low quartz (silicon(IV) oxide), C_Si-C_O complex, charge +1, spin 1/2, about C1 symmetry, nucleus: O with 2 Si at 1.60 to 1.62 Å, 2.79 Å from the atom with the most spin by DD-PBE0 on HSE06 geometries => a_iso(¹⁷O) -3.35 MHz, anisotropic ¹⁷O hyperfine coupling constant b (A∥ = a + 2b) -2.43 MHz, quadrupolar coupling constant χ of oxygen-17 -5.02 MHz, Voronoi atomic spin population ρ 0.012 electrons